bare Cu(111) surface, reaction HfCp(NMe2)3 → Hf(C5H5)(NMe2)2* + NMe2* (HfCp(NMe2)3 = (cyclopentadienyl)tris(dimethylamido)hafnium) at a full inhibitor layer of methanesulfonic acid (bound by MeSO3H → CH3SO3* + ½ H2; 5.4 per nm²), lateral cell area 1.48 nm², under 10 Pa of gas | transition-state theory on optB88-vdW//r2SCAN+rVV10 (remark: not checked against measurements; a lower path may exist; a surface atom is drawn up, over an unknown barrier; an inhibitor lifts off the surface, over an unknown barrier; an unconfirmed saddle; includes a rearrangement of the surface; the inhibitors move aside, over an unknown barrier; the reference layer relaxed to a lower form; with estimated vibrations) | common logarithm of the forward reaction rate coefficient (per second, from the adsorbed state) at 250 °C -3.4
amorphous Al2O3 with 7.2 OH per nm², reaction HfI4 → HfI3* + I*, 1.11 nm² cell, gas at 10 Pa | transition-state theory on rev-vdW-DF2//r2SCAN+rVV10 (remark: this method missed its lab check on sticking probabilities; includes a surface proton's move; one patch of a glass that a learned potential made; other bonds change too; the slab has a lower form) | common logarithm of the forward reaction rate coefficient (per second, from the adsorbed state) at 250 °C 10.6
a-SiO2 (4.1 OH/nm²), reaction [C2H3O2]* + HfI4 → I* + [C2H3O2]HfI3 at a full inhibitor layer of acetic acid (bound by AcOH + OH* → C2H3O2* + H2O; 3.4 per nm²), less one molecule per cell,, lateral cell area 1.45 nm², under 10 Pa of gas | transition-state theory on ωB97M-V//r2SCAN+rVV10 (remark: not checked against measurements; one patch of a glass that a learned potential made; the slab has a lower form; with estimated vibrations) | common logarithm of the forward reaction rate coefficient (per second, from the adsorbed state) at 250 °C -3.5
bare Co(0001) surface, reaction [C6H5N]H* + CoCp2 → [C6H5N]Co(C5H5)* + CpH (CoCp2 = bis(cyclopentadienyl)cobalt) at a full inhibitor layer of aniline (bound by aniline → C6H6N* + ½ H2; 2.0 per nm²), less one molecule per cell,, lateral cell area 1.47 nm², under 10 Pa of gas | transition-state theory on optB88-vdW//r2SCAN+rVV10 (remark: not checked against measurements; a structure isn't fully relaxed; from a constrained structure, not a true saddle; with estimated vibrations) | common logarithm of the forward reaction rate coefficient (per second, from the adsorbed state) at 250 °C -15.4